{"compound": "bare (100) face of TiN", "system": "reaction CHO2* + H2 → HCOOH + H* at a full inhibitor layer of HCOOH (bound by HCOOH → CHO2* + ½ H2; 5.6 per nm²), 1.78 nm² cell", "method": "r2SCAN+rVV10", "H–O separation at the saddle point for the bond that forms [angstrom]": 1.05, "interatomic H–H distance at the TS for a bond that breaks [angstrom]": 1.30, "shorter of the two scissile oxygen–titanium bond distances at the transition state [angstrom]": 2.17, "longer of the two scissile O–Ti bond lengths in the TS geometry [angstrom]": 3.47, "lower bound on the imaginary frequency of the transition state [cm-1]": 150, "ZPE correction to ETS (reference: separated reactants) [eV]": 0.14}